At the a collision-limit estimate on r2SCAN-D4//PBE0-D3(BJ) level, the gas-phase reaction BH2(NCO) → BH2 + NCO (remark: not checked against measurements) shows a log10 of an upper bound on the high-pressure rate constant in s⁻¹ (200 °C) of -44.0, a log10 of an upper bound on the high-pressure rate constant in s⁻¹ (300 °C) of -33.2 and a log10 of an upper bound on the high-pressure rate constant in s⁻¹ (400 °C) of -25.6.